## rubidium tetracyanoplatinate(II) (Imma, no. 74), Sr_Rb center, site 4e at 0 0.25 0.72
r2SCAN with HSE06 band edges results
remark: further charges may be stable
unpaired electrons (charge +1): 0.00
unpaired electrons (charge 0): 1

## K₂Fe(SO₄)F₃ (Pbcn, no. 60), (010) slab, outermost layer 2 O, subsurface S, 2 O, 2 K, F and 2 F, from the bulk band edges
DFT-HSE06 results
electron affinity: 4.76 eV

## bixbyite scandium(III) oxide, (F_O + N_O) complex
DFT-HSE06 results
transition level above valence band (+3/+2): 1.63 eV
transition level below conduction band (+3/+2): 4.07 eV
transition level above valence band (+2/+1): 1.68 eV
transition level below conduction band (+2/+1): 4.02 eV
transition level above valence band (+1/0): 1.95 eV
transition level below conduction band (+1/0): 3.74 eV

## AgAlSiSe4 (I-4), Ag vacancy
DD-RSH-CAM results
remark: further charges may be stable
transition level above valence band (0/-1): 0.31 eV
transition level below conduction band (0/-1): 3.15 eV

## Sn0.929S0.071O2 (P42/mnm), random alloy
DFT-r2SCAN results
formation energy: -1.74 eV per atom

## aluminum selenate (R3̄, no. 148), (0001) slab, outermost layer Al, subsurface 3 O and 3 O, from the bulk band edges
DFT-r2SCAN results
ionization potential: 9.47 eV

## Sr₆BiAl(BO₃)₆ (R3̄, no. 148), neutral V_B center, B-rich
DFT-r2SCAN results
unrelaxed formation energy: 10.66 eV
change of net moment: 1 μB

## barium aluminum oxide (Ba₃Al₄O₉) (P1̄, no. 2), excess electron self-trapped as a small polaron
DFT-r2SCAN results
trapping energy: 0.26 eV
level below conduction band: 1.14 eV
distortion energy: 0.88 eV

## Aurivillius-phase Bi₂W₂O₉ (Pbcn, no. 60), Oᵢ center
r2SCAN with HSE06 band edges results
remark: further charges may be stable
unpaired electrons (charge +2): 0.00
unpaired electrons (charge +1): 1
unpaired electrons (charge 0): 0.00
unpaired electrons (charge -2): 0.00

## ordered Hf₀.₅Zr₀.₅O₂ (Pc, no. 7), (Ga_Hf + Y_Hf) complex, an ordered alloy
PBE0 results
remark: some electrons of Ga_Hf–Y_Hf(-4) may be the host's own; the host may rearrange around Ga_Hf–Y_Hf(-4)
transition level above valence band (-2/-4): 5.87 eV

## BaAsSe₃ (P2₁/c, no. 14), V_Se center, site 4e at 0.36 0.5 0.27
DFT-HSE06 results
transition level above valence band (+1/0): 0.15 eV
transition level below conduction band (+1/0): 2.26 eV

## DyCo₀.₂₅Ru₀.₇₅Si (Pnma, no. 62), random solid solution
DFT-r2SCAN results
mean nearest neighbour distances (Co–Si): 2.45 Å
mean nearest neighbour distances (Ru–Si): 2.49 Å

## CaCuSb (P63/mmc), interstitial Cu
DFT-HSE06 results
transition level above valence band (+1/0): 0.28 eV
transition level below conduction band (+1/0): 0.01 eV

## α-gallium germanium telluride, (0001) slab, outermost layer Te, subsurface Ga
r2SCAN+rVV10 results
outer atoms move out from slab middle (Te): 0.00 Å

## Tb3CuSiSe7 (P63), Se vacancy, site 6c at 0.1 0.58 0.74
r2SCAN with HSE06 band edges results
remark: further charges may be stable
zero phonon line (electron capture at charge +2): 1.21 eV
relaxation energy (electron capture at charge +2): 0.87 eV
mean phonon energy (electron capture at charge +2): 6 meV
lower bound on the Huang Rhys factor (electron capture at charge +2): 151.8
classical barrier to nonradiative capture (electron capture at charge +2): 0.03 eV

## V₃Sn intermetallic (Pm3̄n, no. 223), (111) slab, outermost layer a half-occupied layer of V, subsurface Sn
DFT-r2SCAN results
outer atoms move out from slab middle (V): -0.24 Å

## K₃O(NO₂) (I4cm, no. 108), (310) slab, outermost layer O, subsurface a half-occupied layer of N and K and, on the other side, outermost layer O, subsurface a half-occupied layer of N, O, K, K and K₂O₂
DFT-r2SCAN results
mean surface energy: 0.35 J/m²
mean tensile surface stress averaged over directions: 0.2 N/m

## zinc-blende ZnS, Si_S center
r2SCAN with HSE06 band edges results
zero phonon line (hole capture at charge -1): 1.76 eV
relaxation energy (hole capture at charge -1): 0.40 eV
mean phonon energy (hole capture at charge -1): 25 meV
lower bound on the Huang Rhys factor (hole capture at charge -1): 16.2
classical barrier to nonradiative capture (hole capture at charge -1): 1.16 eV
emission peak if radiative (hole capture at charge -1): 1.36 eV

## hafnium dioxide (Pca2₁, no. 29), Cuᵢ center, in the growth that favours it most
r2SCAN with HSE06 band edges results
remark: further charges may be stable
formation energy with Fermi level in mid gap: 3.63 eV

## type-II clathrate germanium, Hᵢ center, in the growth that favours it most
r2SCAN with HSE06 band edges results
remark: further charges may be stable
formation energy with Fermi level at valence band top (charge +1): 0.95 eV
formation energy with Fermi level at valence band top (charge 0): 2.31 eV
formation energy with Fermi level at valence band top (charge -1): 3.49 eV

## iron mononitride (F4̄3m, no. 216), (331) slab, outermost layer N, subsurface Fe, from the bulk band edges
DFT-r2SCAN results
electron affinity: 5.02 eV

## cubic perovskite rubidium nickel fluoride, (100) slab, outermost layer NiF₂, subsurface RbF, from the bulk band edges
r2SCAN+U results
electron affinity: 2.78 eV

## strontium aluminum phosphide (Sr₃AlP₃) (Cmce, no. 64), Srᵢ center, in the growth that favours it most
r2SCAN+rVV10 with HSE06 band edges results
remark: further charges may be stable
formation energy with Fermi level at valence band top (charge +2): 0.60 eV
formation energy with Fermi level at valence band top (charge +1): 2.26 eV
formation energy with Fermi level at valence band top (charge 0): 4.02 eV

## barium cadmium tantalate (P3̄m1, no. 164), (101̄0) slab, outermost layer a half-occupied layer of BaCdO, subsurface 2 O, from the bulk band edges
DFT-HSE06 results
electron affinity: 0.70 eV